DFT results

SiO₂(101) (α-cristobalite, single SiOH: 4.9 nm⁻²), C atom (in C7H19HfN2O; bonded to 3 H and C; one of 2 alike) of the adsorbed product of the step O-Hf(NEtMe)3* + MeOH → O-Hf(NEtMe)2(OMe)* + HNEtMe (earlier: Hf(NEtMe)4 binds at O-H and loses NEtMe as HNEtMe), coverage 0.61 per nm² | r2SCAN ΔSCF on r2SCAN+rVV10 geometries (remark: not checked against measurements; the product may have lower forms) | core-level C 1s binding-energy shift (relative to C bonded to 3 H and C in gaseous Hf(NEtMe)4): -0.46 eV | initial-state part of the C 1s shift (relative to C bonded to 3 H and C in gaseous Hf(NEtMe)4): 0.15 eV | final-state (screening) part of the C 1s shift (relative to C bonded to 3 H and C in gaseous Hf(NEtMe)4): -0.61 eV
uncovered (111) face of rhodium, C atom (bonded to H and 2 C, and to Rh of the surface; one of 6 alike) of intact adsorbed benzene, coverage 1.01 per nm² | PBEsol ΔSCF on r2SCAN+rVV10 geometries (remark: not checked against measurements) | core-level C 1s binding-energy shift (relative to C bonded to H and 2 C in gaseous C6H6, after adding the adsorbate-free surface's work function): -0.76 eV
4H-carborundum, arsenic on the silicon site next to hydrogen in an interstitial position, 4H polytype, charge 0, on the Si site with 4 C at 1.88 to 1.89 Å, atom: C with 3 Si at 1.88 to 1.91 Å and 1 As at 1.93 Å, 1.9 Å from the defect | HSE06 ΔSCF on r2SCAN geometries (remark: such values missed their lab check) | core-level C 1s binding-energy shift (relative to the same site in the perfect crystal): 0.53 eV | core-level C 1s binding-energy shift (relative to the mean over C's sites in the perfect crystal): 0.51 eV
uncovered (0001) face of ruthenium, C atom (in CH3Cl2Si; bonded to 3 H and Si) of reacted SiMeCl3 (split into CH3Cl2Si (on Ru) and Cl (on Ru)), coverage 0.99 per nm² | PBEsol ΔSCF on r2SCAN+rVV10 geometries (remark: not checked against measurements; other products may be lower) | core-level C 1s binding-energy shift (relative to C bonded to 3 H and Si in gaseous SiMeCl3, after adding the adsorbate-free surface's work function): -1.77 eV
bare Ir(111), C atom (bonded to 3 C and Pt) of intact adsorbed Pt(MeCp)Me3, coverage 0.98 per nm² | r2SCAN ΔSCF on r2SCAN+rVV10 geometries (remark: not checked against measurements) | core-level C 1s binding-energy shift (relative to C bonded to 3 C and Pt in gaseous Pt(MeCp)Me3, after adding the adsorbate-free surface's work function): -0.44 eV | initial-state part of the C 1s shift (relative to C bonded to 3 C and Pt in gaseous Pt(MeCp)Me3, after adding the adsorbate-free surface's work function): 1.86 eV | final-state (screening) part of the C 1s shift (relative to C bonded to 3 C and Pt in gaseous Pt(MeCp)Me3, after adding the adsorbate-free surface's work function): -2.30 eV
bare monoclinic-phase HfO₂ (1̄11) substrate, C atom (in C4H10N; bonded to 3 H and C; one of 3 alike) of reacted SiH2(NHtBu)2 (split into C4H12NSi (on Hf and O) and C4H10N (on Hf)), coverage 0.76 per nm² | r2SCAN ΔSCF on r2SCAN+rVV10 geometries (remark: not checked against measurements; other products may be lower) | core-level C 1s binding-energy shift (relative to C bonded to 3 H and C in gaseous SiH2(NHtBu)2): -0.21 eV | initial-state part of the C 1s shift (relative to C bonded to 3 H and C in gaseous SiH2(NHtBu)2): 0.79 eV | final-state (screening) part of the C 1s shift (relative to C bonded to 3 H and C in gaseous SiH2(NHtBu)2): -1.00 eV
SiO2 on the polar faces of 4H-SiC (model 3), C atom (bonded to 1 F at 1.43 Å and 3 Si at 1.89 to 1.91 Å; bonded to the added F; 0.7 Å into the 4H-SiC from the interface at the C face (000-1) of 4H-SiC) at a C dangling bond (backed by three Si) with added F (charge 0; at the interface at the C face (000-1) of 4H-SiC) in a stack | r2SCAN ΔSCF on HSE06 geometries (remark: atoms' shifts narrowly missed their lab check; one small model of the interface) | core-level C 1s binding-energy shift (relative to the same atom without the defect): 1.73 eV
uncovered (110) face of molybdenum, C atom (bonded to 2 H and 2 C) of intact adsorbed (2,4-dimethylpentadienyl)(ethylcyclopentadienyl)ruthenium, coverage 0.89 per nm² | r2SCAN ΔSCF on r2SCAN+rVV10 geometries (remark: not checked against measurements; partly dissociated, with a bond stretched by over 18%; the hole is probably overscreened in this small cell; a charge-transfer final state, so the main line may lie higher) | core-level C 1s binding-energy shift (relative to C bonded to 2 H and 2 C in gaseous Ru(EtCp)(dmpd), after adding the adsorbate-free surface's work function): -0.12 eV | final-state (screening) part of the C 1s shift (relative to C bonded to 2 H and 2 C in gaseous Ru(EtCp)(dmpd), after adding the adsorbate-free surface's work function): -1.51 eV
TiN(111), with a full layer of O in the places of the next N, and H on one O in three, C atom (in C4H8O; bonded to H, C and O, and to O of the surface) of reacted butanal (turned into C4H9O2 (with OH from the slab, on Ti)), coverage 1.08 per nm² | r2SCAN ΔSCF on r2SCAN+rVV10 geometries (remark: not checked against measurements; an idealized termination; other products may be lower) | core-level C 1s binding-energy shift (relative to C bonded to H, O and C in gaseous butanal, after adding the adsorbate-free surface's work function): -2.58 eV | initial-state part of the C 1s shift (relative to C bonded to H, O and C in gaseous butanal, after adding the adsorbate-free surface's work function): 0.08 eV | final-state (screening) part of the C 1s shift (relative to C bonded to H, O and C in gaseous butanal, after adding the adsorbate-free surface's work function): -2.66 eV
amorphous Al2O3 with 7.2 OH per nm², C atom (in a molecule with no bond to the surface; bonded to H, N and C; one of 2 alike) of intact adsorbed pyrrole, coverage 0.90 per nm² | HSE06 ΔSCF on r2SCAN+rVV10 geometries (remark: not checked against measurements; one small patch, and a learned potential made the glass; the surface is metastable, as it has a lower form; a bond of the surface opens) | core-level C 1s binding-energy shift (relative to C bonded to H, N and C in gaseous pyrrole): -1.02 eV
clean, distorted cubic TaN(100) surface, C atom (bonded to N and 2 C) of intact adsorbed aniline, coverage 0.65 per nm² | PBEsol ΔSCF on r2SCAN+rVV10 geometries (remark: not checked against measurements; the thin slab distorts; the surface is metastable, as it has a lower form; the slab is probably too thin, so it may be 0.4 eV off) | core-level C 1s binding-energy shift (relative to C bonded to N and 2 C in gaseous aniline, after adding the adsorbate-free surface's work function): -2.22 eV
H–Si(100)(2×1) with one Si–H bond per dimer atom, C atom (in C5H9O2; bonded to 3 H and C; one of 2 alike) of reacted acetylacetone (enol) (turned into C5H9O2 (with H from the slab, on Si)), coverage 0.85 per nm² | PBEsol ΔSCF on r2SCAN+rVV10 geometries (remark: not checked against measurements; other products may be lower) | core-level C 1s binding-energy shift (relative to C bonded to 3 H and C in gaseous Hacac, 1.50 Å from its heavy neighbour): -1.67 eV
uncovered (0001) face of cobalt, C atom (bonded to 3 H and C) of intact adsorbed EtSH, coverage 1.19 per nm² | PBEsol ΔSCF on r2SCAN+rVV10 geometries (remark: not checked against measurements; at best metastable, as a reacted form is lower; the hole is probably overscreened in this small cell) | core-level C 1s binding-energy shift (relative to C bonded to 3 H and C in gaseous EtSH, after adding the adsorbate-free surface's work function): -0.59 eV
clean C54-TiSi₂(001), C atom (bonded to 3 F and C; C-F 1.32 to 1.41 Å, C-C 1.52 Å) of intact adsorbed hexafluoroacetylacetone (enol), coverage 0.64 per nm² | r2SCAN ΔSCF on r2SCAN+rVV10 geometries (remark: not checked against measurements; the thin slab distorts; the surface is metastable, as it has a lower form) | core-level C 1s binding-energy shift (relative to C bonded to 3 F and C in gaseous Hhfac, 1.34, 1.34, 1.34 and 1.52 Å from its heavy neighbours, after adding the adsorbate-free surface's work function): -3.04 eV | initial-state part of the C 1s shift (relative to C bonded to 3 F and C in gaseous Hhfac, 1.34, 1.34, 1.34 and 1.52 Å from its heavy neighbours, after adding the adsorbate-free surface's work function): -0.27 eV | final-state (screening) part of the C 1s shift (relative to C bonded to 3 F and C in gaseous Hhfac, 1.34, 1.34, 1.34 and 1.52 Å from its heavy neighbours, after adding the adsorbate-free surface's work function): -2.77 eV
amorphous Si₃N₄ slab terminated by NH₂ (4.3 nm⁻²) and NH (4.3 nm⁻²), C atom (in C6H10; bonded to 3 H and C; one of 2 alike) of reacted 3-hexyne (inserted into a surface Si-N bond), coverage 0.86 per nm² | PBEsol ΔSCF on r2SCAN+rVV10 geometries (remark: not checked against measurements; one small patch, and a learned potential made the glass; the surface is metastable, as it has a lower form; other products may be lower) | core-level C 1s binding-energy shift (relative to C bonded to 3 H and C in gaseous hexyne): -1.68 eV
Si0.5Ge0.5(100)-(2×1), with one H on each dimer atom, C atom (in C5H13AlO; bonded to 3 H and C; one of 2 alike) of reacted AlMe2(OiPr) (inserted into a surface Ge-Si bond), coverage 0.82 per nm² | HSE06 ΔSCF on r2SCAN+rVV10 geometries (remark: not checked against measurements; one random arrangement of the alloy; other products may be lower) | core-level C 1s binding-energy shift (relative to C bonded to 3 H and C in gaseous AlMe2(OiPr)): -0.37 eV
uncovered (110) face of tungsten, C atom (in C2H6Al; bonded to 3 H and Al) of reacted AlMe2Cl (split into C2H6Al (on W) and Cl (on W)), coverage 0.88 per nm² | r2SCAN ΔSCF on r2SCAN+rVV10 geometries (remark: not checked against measurements; other products may be lower) | core-level C 1s binding-energy shift (relative to C bonded to 3 H and Al in gaseous AlMe2Cl, after adding the adsorbate-free surface's work function): -1.79 eV | initial-state part of the C 1s shift (relative to C bonded to 3 H and Al in gaseous AlMe2Cl, after adding the adsorbate-free surface's work function): 0.32 eV | final-state (screening) part of the C 1s shift (relative to C bonded to 3 H and Al in gaseous AlMe2Cl, after adding the adsorbate-free surface's work function): -2.11 eV